Computed values

| compound | space group | case | experimental value | method | result |
|---|---|---|---|---|---|
| B₂CS | I4̄2d, no. 122 | at 300 K | - | r²SCAN | phonon thermal conductivity along the a axis 130 W/(m K); κL,b 130 W/(m K); lattice thermal conductivity along the c axis 150 W/(m K) |
| orthorhombic BeSiN₂ | - | at 600 K | - | r²SCAN | κL 53 W/(m K); isotope-pure lattice thermal conductivity (LTC) 53 W/(m K); lattice thermal conductivity at a grain size of 100 nm 33 W/(m K); thermal diffusivity α (lattice only) 13 mm²/s; CV per unit volume 4.07 MJ/(m³ K); heat-capacity-weighted anharmonic linewidth-to-frequency ratio in percent 0.49 |
| yttrium copper manganese telluride YCuMnTe₃ | Cmcm, no. 63 | at 300 K | - | r2SCAN+rVV10 | κL 1.7 W/(m K); isotope-pure lattice thermal conductivity (LTC) 1.7 W/(m K); lattice thermal conductivity at a grain size of 100 nm 1.2 W/(m K); thermal diffusivity α (lattice only) 1.2 mm²/s; CV per unit volume 1.43 MJ/(m³ K); heat-capacity-weighted anharmonic linewidth-to-frequency ratio in percent 4.3 |
| cerium iron aluminum sulfide Ce₃FeAlS₇ | P6₃, no. 173 | at 300 K | - | r²SCAN | phonon thermal conductivity along the a axis 0.69 W/(m K); κL,b 0.69 W/(m K); lattice thermal conductivity along the c axis 1.2 W/(m K) |
| zinc oxide ZnO | R3m, no. 160 | at 300 K | ZnO (wurtzite, P63mc): thermal conductivity 60 W/(m K) (300 K) | r²SCAN | κL 39 W/(m K); isotope-pure lattice thermal conductivity (LTC) 43 W/(m K); lattice thermal conductivity at a grain size of 100 nm 19 W/(m K); thermal diffusivity α (lattice only) 14 mm²/s; CV per unit volume 2.81 MJ/(m³ K); heat-capacity-weighted anharmonic linewidth-to-frequency ratio in percent 0.74 |
| potassium tin antimonide K₈SnSb₄ | Fd3̄m, no. 227 | at 300 K | - | r2SCAN+rVV10 | κL 0.86 W/(m K); isotope-pure lattice thermal conductivity (LTC) 0.86 W/(m K); lattice thermal conductivity at a grain size of 100 nm 0.64 W/(m K); thermal diffusivity α (lattice only) 0.87 mm²/s; CV per unit volume 0.99 MJ/(m³ K); heat-capacity-weighted anharmonic linewidth-to-frequency ratio in percent 2.1 |
| SrCo4O8 | C2/m | at 300 K | - | r2SCAN+U | κL 24 W/(m K); isotope-pure lattice thermal conductivity (LTC) 24 W/(m K); lattice thermal conductivity at a grain size of 100 nm 17 W/(m K); thermal diffusivity α (lattice only) 10 mm²/s; CV per unit volume 2.34 MJ/(m³ K); heat-capacity-weighted anharmonic linewidth-to-frequency ratio in percent 0.63 |
| holmium scandium sulfide HoScS₃ | Pnma, no. 62 | at 300 K | - | r²SCAN | κL 2.0 W/(m K); isotope-pure lattice thermal conductivity (LTC) 2.0 W/(m K); lattice thermal conductivity at a grain size of 100 nm 1.6 W/(m K); thermal diffusivity α (lattice only) 1.1 mm²/s; CV per unit volume 1.79 MJ/(m³ K); heat-capacity-weighted anharmonic linewidth-to-frequency ratio in percent 2.7 |
| In₅S₅Br | Pmn2₁, no. 31 | at 300 K | - | r²SCAN | phonon thermal conductivity along the a axis 1.0 W/(m K); κL,b 0.40 W/(m K); lattice thermal conductivity along the c axis 0.36 W/(m K) |
| silver zinc gallium selenide AgZnGaSe₃ | Cm, no. 8 | at 300 K | - | r2SCAN+rVV10 | κL 1.9 W/(m K); isotope-pure lattice thermal conductivity (LTC) 1.9 W/(m K); lattice thermal conductivity at a grain size of 100 nm 1.3 W/(m K); thermal diffusivity α (lattice only) 1.1 mm²/s; CV per unit volume 1.65 MJ/(m³ K); heat-capacity-weighted anharmonic linewidth-to-frequency ratio in percent 3.4 |
| RbSb2 | C2/m | at 600 K | - | r2SCAN+rVV10 | phonon thermal conductivity along the a axis 0.30 W/(m K); κL,b 0.65 W/(m K); lattice thermal conductivity along the c axis 0.33 W/(m K) |
| strontium bismuth indium oxide Sr₂BiIn₃O₈ | R3m, no. 160 | at 600 K | - | r²SCAN | phonon thermal conductivity along the a axis 2.5 W/(m K); κL,b 2.5 W/(m K); lattice thermal conductivity along the c axis 2.0 W/(m K) |
| Sr₃(BO₃)P | P6₃/mmc, no. 194 | at 300 K | - | r²SCAN | κL 3.0 W/(m K); isotope-pure lattice thermal conductivity (LTC) 3.1 W/(m K); lattice thermal conductivity at a grain size of 100 nm 2.1 W/(m K); thermal diffusivity α (lattice only) 1.8 mm²/s; CV per unit volume 1.69 MJ/(m³ K); heat-capacity-weighted anharmonic linewidth-to-frequency ratio in percent 2.3 |
| Ba₂GeSb₄S₁₀ | P4₂/mbc, no. 135 | at 300 K | - | r2SCAN+rVV10 | κL 0.60 W/(m K); isotope-pure lattice thermal conductivity (LTC) 0.61 W/(m K); lattice thermal conductivity at a grain size of 100 nm 0.52 W/(m K); thermal diffusivity α (lattice only) 0.41 mm²/s; CV per unit volume 1.48 MJ/(m³ K); heat-capacity-weighted anharmonic linewidth-to-frequency ratio in percent 4.7 |
| SrAl2SiO3N2 | P212121 | at 300 K | - | r²SCAN | κL 2.8 W/(m K); isotope-pure lattice thermal conductivity (LTC) 2.8 W/(m K); lattice thermal conductivity at a grain size of 100 nm 2.4 W/(m K); thermal diffusivity α (lattice only) 1.3 mm²/s; CV per unit volume 2.16 MJ/(m³ K); heat-capacity-weighted anharmonic linewidth-to-frequency ratio in percent 1.8 |
| ThNCl | P4/nmm, no. 129 | at 300 K | - | r²SCAN | κL 8.0 W/(m K); isotope-pure lattice thermal conductivity (LTC) 8.0 W/(m K); lattice thermal conductivity at a grain size of 100 nm 6.1 W/(m K); thermal diffusivity α (lattice only) 4.4 mm²/s; CV per unit volume 1.82 MJ/(m³ K); heat-capacity-weighted anharmonic linewidth-to-frequency ratio in percent 1.6 |